Calculated properties

Calculations on MgCePd2P2 (space group P-3m1) with HSE06 (remark: doubtful) yield an effective mass of electrons of 0.45 m₀.